Calculations on an In atom (bonded to 5 O; 3.77 Å from the defect) at interstitial H (charge +1; as a hydroxyl; nearest metals In at 2.5 Å, Ga at 2.6 Å, Ga at 2.7 Å, Zn at 2.7 Å and In at 3.0 Å) in amorphous InGaZnO4 with LAK on r²SCAN geometries (remark: such values missed their lab check, which had only other elements; a learned potential made the glass) yield a C_Q (e²qQ/h) of ¹¹⁵In of -259 MHz.